Simulation summary

- NbI5 on Si-terminated NbSi2(10-12) with 5.2 I atoms per nm² preadsorbed, lateral cell area: 1.53 nm²: rev-vdW-DF2 (remark: a rough estimate, and no saddle; the path's top lies elsewhere) ΔE_pen of the molecule through the layer, relative to the free gas-phase molecule 1.38 eV
- Ru(EtCp)(dmpd) adsorbed on Ru(10-15) precovered with 5.9 NH per nm², 1.69 nm² cell, dmpd: 2,4-dimethylpentadienyl: r²SCAN+rVV10//rev-vdW-DF2 (remark: the search may have missed a lower arrangement of the layer; a rough estimate, and no saddle; the path's top lies elsewhere) ΔE_pen of the molecule through the layer, relative to the free gas-phase molecule 0.24 eV
- MoO2Br2 on the Si-terminated tetragonal MoSi2(112) surface at an initial Br coverage of 6.5 atoms/nm², lateral cell area: 1.24 nm²: optB88-vdW//rev-vdW-DF2 (remark: the layer has a lower arrangement that the search missed; a rough estimate, and no saddle) ΔE_pen of the molecule through the layer, relative to the free gas-phase molecule 0.15 eV
- Ti(CH3CH(CH3)O)4 adsorbed on Si-terminated C54-TiSi2(111) precovered with 4.4 I per nm², lateral cell area: 1.82 nm²: r²SCAN+rVV10//rev-vdW-DF2 (remark: a rough estimate, and no saddle; the path's top lies elsewhere) ΔE_pen of the molecule through the layer, relative to the free gas-phase molecule 0.95 eV
- AlH(CH3)2 on Al/Ni-terminated NiAl(110) with 3.0 Me-amd nm⁻² preadsorbed, 1.64 nm² cell, Me-amd: N,N'-dimethylacetamidinate: r²SCAN+rVV10//rev-vdW-DF2 (remark: a rough estimate, and no saddle) ΔE_pen of the molecule through the layer, relative to the free gas-phase molecule 0.05 eV
- MoCl4 on Si-terminated Mo3Si(110) with 5.9 I atoms per nm² preadsorbed, lateral cell area: 1.35 nm²: RPBE//rev-vdW-DF2 (remark: a rough estimate, and no saddle) ΔE_pen of the molecule through the layer, relative to the free gas-phase molecule 1.24 eV
- Rh(C2H4)2(acac) adsorbed on the (111) facet of rhodium precovered with 6.4 CH3 per square nanometre, 1.57 nm² cell, acac: acetylacetonate: RPBE//rev-vdW-DF2 (remark: a rough estimate, and no saddle; the path's top lies elsewhere) ΔE_pen of the molecule through the layer, relative to the free gas-phase molecule 3.14 eV